Crystal & Space group & System & Theory & Remark & Result \\
\hline
Sn2GeSiO8 & Cmmm & - & rMS-RPBEl & - & computed band-gap energy 2.0 eV \\
ordered ReSTe$_{0.25}$Se$_{0.75}$ & R3m & - & hybrid DFT (HSE06) & - & atomic volume 19 Å3/atom \\
BaSrIn & F$\bar{4}$3m & - & DFT-PBEsol & - & Debye temperature derived from elastic moduli 140.5 K \\
Cd3ZnSe4 & Amm2 & +2.4% shear strain between [010] and [100] & DFT (r2SCAN) & - & lowest zone-center optical phonon frequency (negative if imaginary) 33.80 cm^-1 \\
B20 RuSi & - & - & DFT (r2SCAN) & - & atomic volume 13 Å3/atom \\
Hf$_2$Bi & I4/mmm & - & hybrid DFT (HSE06) & without LO-TO splitting & ω$_{max}$(Γ) 177 cm^-1 \\
RbBa$_2$SbO & P4/mmm & - & LC-ωPBE & - & computed minimum vertical band gap 4.888 eV \\
Ag2CuAsTe4 & I-4 & -1% biaxial strain in the (110) plane & PET-OMAD-S (machine-learned potential) & without LO-TO splitting & ω$_{max}$(Γ) 198 cm^-1 \\
TiLi$_2$ & P6/mmm & - & MACE-MPA-0 (machine-learned potential) & - & Voigt–Reuss–Hill shear modulus 14.74 GPa; isotropic Young's modulus in the Voigt–Reuss–Hill (VRH) scheme 37.76 GPa; elastic stiffness coefficient c$_{11}$ 61.01 GPa; elastic stiffness coefficient c$_{12}$ 24.25 GPa; elastic stiffness coefficient c$_{13}$ 5.55 GPa; elastic stiffness coefficient c$_{33}$ 66.18 GPa \\
ordered La$_2$Pt$_2$Mg$_{0.5}$Cd$_{0.5}$ & C2/m & - & SG4 & - & near-Fermi-level density of states (DOS, window half-width ≈ 0.4 eV) 0.659 states/eV per atom; La$_2$Pt$_2$Mg–La$_2$Pt$_2$Cd mixing energy (Immm endmembers as reference) -3.499 meV atom⁻¹ \\
MgAu$_2$Al & Fm$\bar{3}$m & - & r²SCAN+rVV10 & - & near-Fermi-level density of states (DOS, window half-width ≈ 0.2 eV) 0.248 states/eV per atom; ⟨v$_F$⟩ 13.79 10⁵ m/s \\
Rb2PdTe2 & Immm & - & DFT-PBEsol & - & maximum zone-centre vibrational frequency of the computational cell 201.8 cm^-1 \\
ordered In$_{0.5}$Ga$_{0.5}$As & Cm & - & DFT (r2SCAN) & - & density 5.435 g/cm³; average nearest-neighbor distance 2.506 Å; lattice parameter along the a axis 15.42 Å; b-axis lattice constant 4.149 Å; c-axis lattice parameter 7.204 Å; β (conventional cell) 117.5 deg \\
YHfRuIr & I4/mmm & - & WC & doubtful: it includes the strain energy of another functional's geometry & YHfIr$_2$–YHfRu$_2$ mixing energy (P4/mmm endmembers as reference) -35.60 meV atom⁻¹ \\
HfNbPd & P4/nmm & - & HISS & - & near-Fermi-level density of states (DOS, window half-width ≈ 0.4 eV) 0.620 states/eV per atom \\
In$_3$GaAl$_3$Sb$_7$ & R3m & - & DFT-PBEsol & - & Voigt–Reuss–Hill shear modulus 24.48 GPa; isotropic Young's modulus in the Voigt–Reuss–Hill (VRH) scheme 62.75 GPa; elastic stiffness coefficient c$_{11}$ 84.00 GPa; elastic stiffness coefficient c$_{12}$ 32.33 GPa; elastic stiffness coefficient c$_{13}$ 26.78 GPa; elastic stiffness coefficient c$_{33}$ 91.92 GPa \\